compound & space group & system & method & remark & net spin moment of the cell [μB] & largest spin moment on one atom [μB] \\
\hline
CrF2 & P21/c & O substituting for F, under -1.2% of biaxial strain in the (100) plane, 12.5% O & DFT-PBEsol & - & 15 & 3.002 \\
GeSi$_{11}$ & Cm & neutral silicon vacancy (site 9 of 11), 36-atom cell & LAK & doubtful: the moment doesn't fit the electron count, so bands are partly filled on this k-mesh & 0.500 & 0.183 \\
triclinic Mn$_{4}$Al$_{11}$ & - & substitutional iron on the aluminum site (site 3 of 6), 1 in 22 & RPBE & - & 7.004 & 2.226 \\
GeSi$_{5}$N$_{8}$ & I$\bar{4}$ & neutral nitrogen vacancy (next to 3 Si), 28-atom cell & DFT-PBEsol & doubtful & 0.484 & 0.078 \\